Calculated properties

PaSnSb in I4/mmm, (001) surface by r2SCAN -> adsorption energy of whole H2 in r2SCAN -0.15 eV
tetragonal BaPdTl3 in I4mm, (112)-oriented surface by r2SCAN -> adsorption energy of whole H2 in r2SCAN -0.08 eV